bond scission of adsorbed CCCH2CH2C(O)O that gives CCCH2CHC(O)O* and H* on iridium (100) / optB88-vdW//rev-vdW-DF2 (remark: the same calculation in rev-vdW-DF2 missed its lab check) / activation barrier from the adsorbed reactant 1.12 eV
the reaction Ru(Me-amd)2(CO)2* → Ru(Me-amd)(CO)2* + Me-amd* on Ru(0001) precovered with 7.5 O per nm², 1.59 nm² cell, Me-amd: N,N'-dimethylacetamidinate / RPBE//rev-vdW-DF2 (remark: the barrier may be far too high, as the path may not begin at the reactant's lowest pose; the reactant is unbound in this method, so this means little) / activation barrier from the adsorbed reactant 1.05 eV
N2H4(ads) → NH2NH(ads) + H(ads) on Mo(110) at a C6H6 precoverage of 1.7 nm⁻², simulation cell of 1.75 nm² in the surface plane / optB88-vdW//rev-vdW-DF2 (remark: the same calculation in rev-vdW-DF2 missed its lab check on clean surfaces' barriers) / activation barrier from the adsorbed reactant 0.54 eV / reverse activation barrier from the separately adsorbed products 1.85 eV
reaction Rh(C2H4)2(Cp)* → Rh(C2H4)2* + (Cp)* on Rh(211) precovered with 7.9 O per nm², simulation cell of 1.78 nm² in the surface plane / rev-vdW-DF2 (remark: this method missed its lab check on clean surfaces' barriers; the layer rearranges into a higher form than its reference, and a lower one may exist; an adsorbate's ring lies on the surface, and has nearly left its metal; an adsorbed state may be short-lived; only an estimate, as no saddle converged; the top lies below the separated reactants or products) / activation barrier from the adsorbed reactant -0.02 eV